## bare Si(100) in the p(2×2) buckled-dimer reconstruction, Cl atom (in Cl3Si; bonded to Si; one of 3 alike) of the adsorbed product of the step SiCl3* → SiCl2* + Cl* (earlier: Si2Cl6 dissociates at its bond to SiCl3; SiCl3 = trichlorosilyl), coverage 0.85 per nm²
HSE06 ΔSCF on r2SCAN+rVV10 geometries results
remark: not checked against measurements; the product may have lower forms
Cl 2p3/2 BE shift (reference: Cl attached to Si in Si₂Cl₆ vapor): -1.80 eV

## adsorbate-free CoSi₂(111) cut to expose an intact Si-Co-Si sandwich layer, Cl atom (bonded to Si of the surface) of reacted WCl6 (split into Cl5W (on Co and Si) and Cl (on Si)), coverage 0.91 per nm²
RPBE ΔSCF on r2SCAN+rVV10 geometries results
remark: not checked against measurements; other products may be lower
Cl 2p3/2 binding energy shift relative to Cl bonded to W in gas-phase WCl₆ (work function of the adsorbate-free surface added): -2.22 eV

## clean AlN(101̄0) surface, Cl atom (bonded to N of the surface) of reacted Cl2 (split into Cl (on Al) and Cl (on N)), coverage 1.08 per nm²
PBEsol ΔSCF on r2SCAN+rVV10 geometries results
remark: not checked against measurements; other products may be lower; less sure, as electrons probably drifted into a level that the hole pulls down
Cl 2p3/2 core-electron binding energy shift (ΔCEBE) relative to Cl bound to Cl in an isolated Cl₂ molecule: -2.38 eV

## pristine cobalt (0001) substrate, Cl atom (in Cl4W; bonded to W, and to Co of the surface; one of 2 alike) of reacted WCl6 (split into Cl4W (on Co) and 2 × Cl (on Co)), coverage 1.19 per nm²
PBEsol ΔSCF on r2SCAN+rVV10 geometries results
remark: not checked against measurements; other products may be lower
Cl 2p3/2 binding energy shift relative to Cl bonded to W in gas-phase WCl₆ (work function of the adsorbate-free surface added): -1.94 eV

## hydroxylated m-HfO₂(001) at a bridging OH coverage of 7.6 nm⁻², Cl atom (in Cl5Si2; bonded to Si; Cl-Si 2.04 Å; one of 2 alike) of the adsorbed product of the step O-H* + Si2Cl6 → O-Si(SiCl3)Cl2* + HCl (SiCl3 = trichlorosilyl), coverage 0.95 per nm²
r2SCAN ΔSCF on r2SCAN+rVV10 geometries results
remark: not checked against measurements; the product may have lower forms
Cl 2p3/2 BE shift (reference: Cl attached to Si in Si₂Cl₆ vapor): -1.87 eV
ΔBE_initial(Cl 2p3/2) vs. Cl bonded to Si in Si₂Cl₆(g): -0.90 eV
final-state contribution to the Cl 2p3/2 core-level shift relative to Cl bonded to Si in gas-phase Si₂Cl₆: -0.97 eV

## Al₂O₃ (amorphous, bare surface), Cl atom (in ClH2Si; bonded to Si) of reacted SiH2Cl2 (split into ClH2Si (on O) and Cl (on Al)), coverage 0.90 per nm²
HSE06 ΔSCF on r2SCAN+rVV10 geometries results
remark: not checked against measurements; one small patch, and a learned potential made the glass; other products may be lower
Cl 2p3/2 BE shift (reference: Cl attached to Si in SiH₂Cl₂ vapor): -0.49 eV

## 0.25 ML O(hcp)/Ru(0001)-(2×2), Cl atom (bonded to 3 Ru of the surface; one of 2 alike) of reacted SiMeCl3 (split into CH3ClSi (on O and Ru) and 2 × Cl (on Ru)), coverage 0.99 per nm²
RPBE ΔSCF on r2SCAN+rVV10 geometries results
remark: not checked against measurements; other products may be lower
core-level Cl 2p3/2 binding-energy shift (relative to Cl bonded to Si in gaseous SiMeCl3, after adding the adsorbate-free surface's work function): -2.61 eV

## Ir(111) with a quarter monolayer of O adsorbed at fcc hollows in a (2×2) pattern, Cl atom (bonded to Si, and to Ir of the surface) of intact adsorbed SiMeCl3, coverage 0.98 per nm²
r2SCAN ΔSCF on r2SCAN+rVV10 geometries results
remark: not checked against measurements; at best metastable, as a reacted form is lower
core-level Cl 2p3/2 binding-energy shift (relative to Cl bonded to Si in gaseous SiMeCl3, after adding the adsorbate-free surface's work function): -1.02 eV
initial-state part of the Cl 2p3/2 shift (relative to Cl bonded to Si in gaseous SiMeCl3, after adding the adsorbate-free surface's work function): 1.45 eV
final-state (screening) part of the Cl 2p3/2 shift (relative to Cl bonded to Si in gaseous SiMeCl3, after adding the adsorbate-free surface's work function): -2.47 eV